First-principles data

Task: estimate the r2SCAN shifted to the HSE06 gap result for BaSr2In2O6 (I4/mmm).
Answer: calculated onset–gap separation (E_onset − E_gap) 0.78 eV, direct optical absorption onset E_onset at 10 μm⁻¹ 4.62 eV, optical absorption coefficient for vertical transitions at a wavelength of 589 nm 0.00 per μm and ideal solar cell efficiency η (thickness L = 0.5 μm, direct absorption) 4.0 %

Q: What does r2SCAN+U+rVV10 give for RbCuVCl6 (C2)?
A: The hole effective mass at 22° from [10−1] is 6.4 m₀ and the hole effective mass at 17° from [101] is 20 m₀.